Calculated properties

r²SCAN on HSE06 geometries run on monoclinic HfO2 [P21/c], interstitial Mo, charge +3, spin 1/2, about C1 symmetry, nucleus: Hf with 7 O at 2.04 to 2.25 Å, 3.87 Å from the atom with the most spin (remark: hardly checked against measurements for such a metal; the isotropic part lacks core polarization) finished: ¹⁷⁷Hf isotropic hyperfine parameter a_iso = 9.28 MHz, ¹⁷⁷Hf dipolar HFC A_dip (A∥ = A_iso + 2A_dip) = 0.69 MHz